DFT results

IrSnSe (P21/c) by r²SCAN+SOC (remark: doubtful) → hole mass (harmonic mean over directions) 0.394 m_e
MgCdS2 (I-42d) by DFT-PBEsol → hole mass (harmonic mean over directions) 0.501 m_e
LiHg2InS4 (I-4) by DFT-PBEsol → hole mass (harmonic mean over directions) 0.343 m_e
CsAgCdSe2 (I-4m2) by DFT-HSE06 → hole mass (harmonic mean over directions) 0.608 m_e